When tetragonal Mn4Ni9Cd8 (#83) is calculated with DFT-r2SCAN, the density is 8.03 g/cm³, the cohesive energy is 3.03 eV/atom and the states at Fermi level is 0.351 per eV per atom.
We ran DFT-r2SCAN on rhombohedral Ru3Pt (#166) and found that its density is 14.80 g/cm³, its energy above competing phases is 53 meV/atom, its cohesive energy is 6.11 eV/atom and its states at Fermi level is 1.03 per eV per atom.
We ran r²SCAN+rVV10 on zinc-blende AlAs (F-43m) and found that its density is 3.72 g/cm³, its energy above competing phases is -608 meV/atom and its cohesive energy is 4.01 eV/atom. When AlAs (F-43m) is measured, the density is 3.76 g/cm³ (zincblende, calculated from lattice parameter) and the cohesive energy is 178.9 kcal/mol.
We ran DFT-r2SCAN on orthorhombic Ti2MnFe2Si (#63) and found that its density is 6.16 g/cm³, its cohesive energy is 4.89 eV/atom and its states at Fermi level is 0.514 per eV per atom.